{"compound": "HfCo5Al4", "space_group": "P4/mmm, #123", "method": "r2SCAN", "plasma frequency ω_p [eV]": 3.13, "root-mean-square Fermi velocity [×10⁵ m/s]": 4.32, "ρ_0 × λ [×10⁻¹⁶ Ω m²]": 23.9, "ħω_p,min [eV]": 2.87, "maximum plasma frequency [eV]": 3.25, "resistivity–mean free path product along the best axis [×10⁻¹⁶ Ω m²]": 21.8}